DFT results

| crystal | symmetry | case | experiment | functional | remark | result |
|---|---|---|---|---|---|---|
| NiInGe | F-43m | - | - | optB88-vdW | - | lowest optical phonon at the zone centre (negative if imaginary) 139.1 cm⁻¹ |
| tetragonal LaSc₂InN₄ | P4/mmm, tetragonal | - | - | PET-MAD-S 1.6 (machine-learned potential) | - | shear modulus (Hill average) 98.84 GPa; Young's modulus (Hill average) 247.0 GPa; elastic constant C11 272.4 GPa; elastic constant C12 110.5 GPa; elastic constant C13 105.5 GPa; elastic constant C33 290.8 GPa |
| orthorhombic BaCaMgTe₃ | Cmcm, orthorhombic | - | - | HSEsol | - | theoretical band gap 2.19 eV |
| SnFe3Ge2 | P6/mmm | - | - | PET-OMat-S (machine-learned potential) | - | formation energy -0.07 eV per atom |
| hexagonal Cu₃Sn | P6₃/mmc, hexagonal | -2% (0001) biaxial strain | unstrained Cu3Sn (phase not stated): density = 8.9 g/cm³ (298 K) | DFT-r2SCAN | - | lattice constant a 5.426 Å; lattice constant c 4.332 Å; density 9.304 g/cm³; mean distance to the nearest neighbour 2.593 Å; shortest distance from Cu to its first shell of neighbours 2.552 Å; longest distance from Cu to its first shell of neighbours 2.873 Å |
| Ti4W | I4/m | - | - | HSEsol | - | volume 16.5 Å³ per atom |
| tetragonal PoAl₂S₄ | I4/m, tetragonal | - | - | DFT-PBEsol | - | formation energy -0.78 eV per atom |
| rhombohedral Ba₂NF | R3̄m, rhombohedral | +0.8% (0001) biaxial strain | - | DFT-PBEsol | - | energy relative to the unstrained cell 0.853 meV/atom; mean in-plane stress, positive in tension 0.763 GPa |
| monoclinic Sn₂Ta₂O₇ | C2/m, monoclinic | - | - | DFT-HSE06 | - | theoretical band gap 2.67 eV |
| SrCaMo2O8 | I-4 | - | - | DFT-HSE06 | doubtful: it includes the strain energy of another functional's geometry | energy of mixing from CaMoO4 and SrMoO4 in the I41/a structure 7.399 meV/atom |
| tetragonal ordered In₀.₅Ga₀.₂₅Al₀.₂₅As | P4̄m2, tetragonal | - | - | DFT-r2SCAN | - | density 5.095 g/cm³; mean distance to the nearest neighbour 2.515 Å; lattice constant a 4.162 Å; lattice constant c 11.78 Å; mean distance from the As site to its 4 nearest neighbours 2.551 Å |
| MgSc2SiN4 | I-42m | - | - | DFT-PBEsol | - | static dielectric constant 11.6 |
| triclinic ordered Hf₀.₂₅Ti₀.₇₅Se₂ | P1, triclinic | - | - | DFT-HSE06 | - | theoretical band gap 0.64 eV |
| WAl2 | Cmcm | at 1.5 GPa | - | DFT-HSE06 | - | theoretical band gap 0.00 eV |
| monoclinic Li₅VO₅ | C2/m, monoclinic | - | - | r²SCAN+D3(BJ)-ATM | without LO-TO splitting | highest zone-center phonon frequency 716 cm⁻¹ |
| tetragonal CdCuO₂ | I4̄2d, tetragonal | - | - | r²SCAN+rVV10 | - | formation energy -0.82 eV per atom |